When the point defect Ni_{Zn} (site 3 of 5) in intermetallic Ca2Zn7In (P-4m2) (7.14% Ni) is calculated with DFT-HSE06, the N(E) within ~0.4 eV of EF is 0.400 states/eV per atom.
We ran vdW-DF3-opt1 on AgSbS3 (C2/m) and found that its N(E) within ~0.4 eV of EF is 0.408 states/eV per atom.
We ran DFT-HSE06 on the tungsten titanium molybdenum selenide WTiMo2Se8 (Pmm2) and found that its N(E) within ~0.4 eV of EF is 0.213 states/eV per atom.
When CdAl15In12Mg4Sr8 (I-4m2) is calculated with HISS, the N(E) within ~0.4 eV of EF is 0.210 states/eV per atom.